EAM (force field) gives Ag3Pd2Pt (P-3m1) a Voigt–Reuss–Hill shear modulus of 44.33 GPa, a Hill-averaged Young's modulus of 121.3 GPa, an elastic modulus C11 of 227.6 GPa, an elastic modulus C12 of 124.0 GPa, an elastic modulus C13 of 109.5 GPa and an elastic modulus C33 of 232.5 GPa.

PBEsol predicts that AgCu3Pt6Ti2 (Cm) has a bulk modulus K of 223 GPa.

PBEsol predicts that a (101) film of V2Fe3Al (about 11 Å thick ({310} on the underlying cubic axes), with Cu for the outermost Fe) has an average nearest-neighbor distance ⟨d_NN⟩ of 2.409 Å, a distance between the outermost atomic planes of 10.17 Å and a d_NN between a substituted site and the rest of the film of 2.457 Å.

PBEsol predicts that Cu2SiSeTe2 (Cmc21) has a Voigt–Reuss–Hill shear modulus of 26.85 GPa, a Hill-averaged Young's modulus of 70.74 GPa, a ν_H of 0.317, a polycrystalline P-wave velocity of 4.185 km/s and a transverse elastic wave velocity in the polycrystal of 2.165 km/s.

PET-MAD-S 1.6 (machine-learned potential) gives a neutral Sn vacancy in Ba2SnBiO6 (Fm-3m) (40-atom cell, from the pure elements) an E_form of 4.80 eV.

HISS predicts that InRh2Nb2 (I4/mmm) (remark: doubtful: it relaxed to a cell whose proportions differ from the given one's by over 8%) has a calculated bandgap of 0.00 eV.

WC gives a neutral P antisite on the Cd site (P_Cd) in CdLi4P2 (R-3m) (supercell size: 28 atoms, reference: pure elements) (remark: doubtful: it includes the strain energy of another functional's geometry) an E_form of 0.32 eV.

rev-vdW-DF2 predicts that Hf2CSe MAX phase(11-20) (film thickness 8.5 Å) has a density of states N(E) averaged over approximately E_F ± 0.2 eV of 0.565 states/eV per atom.